DSH gives Ga substituting for C (site 3 of 4) in AgC4NH3I (P-1) (1 in 16) a calculated HOMO-LUMO gap of 2.612 eV, a cell spin magnetic moment of 1 Bohr magnetons and a maximum site-projected spin moment of 0.273 Bohr magnetons. DFT-HSE06 predicts that a neutral vacant Si site (Va_{Si}) (site 1 of 7) in Si13C (Imm2, no. 44) (28-site supercell) has a calculated HOMO-LUMO gap of 0.000 eV. SCAN+rVV10 gives Ta substituting for Nb (site 5 of 5) in Nb2AsP (C2) (1 in 16) (remark: doubtful: the k-points may have missed a band edge, or a crossing of bands) a calculated HOMO-LUMO gap of 0.122 eV. r²SCAN+D3(BJ)-ATM+SOC predicts that a substitutional I impurity at the Se site (I_{Se}) in B1 cadmium(II) selenide (substituted fraction x = 1/16) has a calculated HOMO-LUMO gap of 0.000 eV. DFT-HSE06 predicts that a neutral vacant P site (Va_{P}) (next to 1 Ga and 3 In) in Ga4In2P3Sb3 (P3m1, no. 156) (48-site supercell) has a calculated HOMO-LUMO gap of 0.000 eV. DFT-r2SCAN predicts that YAsTe (Pnma) has a calculated HOMO-LUMO gap of 0.000 eV. r²SCAN-L predicts that a substitutional As impurity at the P site (As_{P}) in GaSrP (Pnma, no. 62) (substituted fraction x = 1/8) has a calculated HOMO-LUMO gap of 0.000 eV. SCAN+rVV10 gives Y8CGe3Te4 (R-3m, no. 166) a calculated HOMO-LUMO gap of 0.000 eV. DFT-HSE06 predicts that Ti substituting for Bi (3-fold site) in pilsenite (Bi4Te3) (R-3m) (1 in 16) (remark: doubtful: the moment doesn't fit the electron count, so bands are partly filled on this k-mesh) has a calculated HOMO-LUMO gap of 0.000 eV, a cell spin magnetic moment of 0.500 Bohr magnetons and a maximum site-projected spin moment of 0.665 Bohr magnetons. DFT-PBEsol gives BiBa2KO (P2/m, no. 10) a calculated HOMO-LUMO gap of 0.111 eV. DFT-PBEsol predicts that B substituting for Ge in GeO2 (Ima2) (1 in 12) has a calculated HOMO-LUMO gap of 0.475 eV. HISS+SOC predicts that neutral interstitial Se (Se_{i}) in ordered PbS0.25Se0.75 (Pmm2, no. 25) (32-site supercell) has a calculated HOMO-LUMO gap of 0.186 eV. DFT-PBEsol gives a neutral vacant O site (Va_{O}) in IrRb4O4 (I4/m, no. 87) (36-site supercell) (remark: not the ground state) a calculated HOMO-LUMO gap of 0.000 eV. r²SCAN+D3(BJ)-ATM gives C substituting for O (site 2 of 4) in CaAl2O4 (P21/m) (1 in 32) a calculated HOMO-LUMO gap of 1.437 eV. DFT (LDA) predicts that a sheet of NbOBr2 has a calculated HOMO-LUMO gap of 0.859 eV. DFT-HSE06 gives a neutral F vacancy in CaInVF6 (P312) (27-atom cell) a calculated HOMO-LUMO gap of 0.525 eV, a cell spin magnetic moment of 7 Bohr magnetons and a maximum site-projected spin moment of 2.176 Bohr magnetons.